First-principles data

Ti at the Σ11 (113)[1-10] symmetric tilt grain boundary in fcc Cu, replacing Cu, 1.18 solute atoms per nm²; LAK + Landauer transport (remark: the same calculation in r2SCAN missed its lab check on pure metals' clean boundaries; may not be converged); solute-induced increase in specific grain boundary resistance: 0.201 fΩ m²; ASR (area-specific resistance): 0.268 fΩ m²; average electron reflection coefficient: 23.3 %; specific Landauer conductance (per unit area): 0.8685 ×10¹⁵ S/m²
shorted capacitor of wurtzite Al0.67Sc0.33N (0001) on Pt(111) and under Ti-ended TiN(111), 8 cation planes thick, ordered alloy with zigzag chains of the rarer cation, fcc Pt and rock-salt TiN strained to fit the film, abrupt single-domain model, polarized toward the top interface, at the interface that the polarization points toward; r2SCAN+rVV10 (remark: not checked against measurements; the top electrode is strained by up to 5.6%); interlayer spacing between the last cation layer of the film and the first electrode layer: 2.60 Å; out-of-plane buckling of the electrode's atomic layer adjacent to the film: 0.23 Å; Bader charge per unit area of the electrode half nearer the interface: 0.14 e/nm²; average atoms-in-molecules (AIM) charge q(N) of the film's outermost nitrogen: -2.23 e; signed distance from the film's outermost cation plane to its outermost nitrogen atom (outward positive): -0.48 Å
BaHg intermetallic [Pm-3m, #221], DFT-r2SCAN optimised crystal structure; hybrid DFT (HSE06); resistivity–mean free path product, constant-λ approximation: 14.9 ×10⁻¹⁶ Ω m²
TiCl3* on TiSi2(131) (C54 phase, Si/Ti termination, cell with a < b < c); optB88-vdW//rev-vdW-DF2 (remark: the same calculation in rev-vdW-DF2 missed its lab check); adsorption energy E_ads (negative = bound): -4.41 eV; E_form (ref. Ti(s), HCl(g), H2(g)): -7.33 eV